Computed values

Compound	Space group	Case	Theory	Remark	Result
beta-silicon nitride	P6₃/m	N-site S, charge -2, spin 1/2, on the N site with 3 Si at a mean 1.74 Å, about C1 symmetry, nucleus: Si with 4 N at 1.69 to 1.75 Å, 5.46 Å from the atom with the most spin	hybrid DFT (HSE06)	this charge is never the stable one	Voronoi spin population of the atom 0.005 electrons; s-projected spin magnetization within the atom's PAW sphere 0.002 electrons; p-orbital spin population in the atom's PAW sphere 0.002 electrons
TiN(111) covered by 2/3 ML O + 1/3 ML OH, both on the N sites that continue the bulk lattice	-	Hf atom (in C6H18HfN3; bonded to 3 N, and to O of the surface) of the adsorbed product of the step O-H* + Hf(NMe2)4 → O-Hf(NMe2)3* + HNMe2, adsorbed at a surface density of 1.08 × 10¹⁴ per cm²	r2SCAN on r2SCAN+rVV10 geometries	an idealized termination; the product may have lower forms; the hole is probably overscreened in this small cell	Bader charge of Hf with the core hole (hole charge included) 2.29 e; change in adsorbate Bader electron population from the ground state to the core-hole state (overestimates electron transfer) 0.67
hydroxylated m-HfO₂(001) (7.6 bridging OH nm⁻²)	-	etch step HCl(g) → Cl (on 1 Hf) + H (on 1 O) (HCl splitting its H-Cl bond, starting over Hf and O), 1.06 nm² supercell	r2SCAN+rVV10	-	ΔZPE_ads (before reaction) 0.06 eV; zero-point vibrational energy correction to the reaction energy, separated reactants to product 0.14 eV
H-elimination step cyclo[CH₂CH₂CH₂CH₂CH]* → cyclo[CH₂CH₂CH₂CHCH]* + H* on an Al₃Sc(111) slab with Al/Sc termination	-	-	optB88-vdW//rev-vdW-DF2	the same calculation in rev-vdW-DF2 missed its lab check	forward barrier Ea,fwd, referenced to the adsorbed reactant 0.64 eV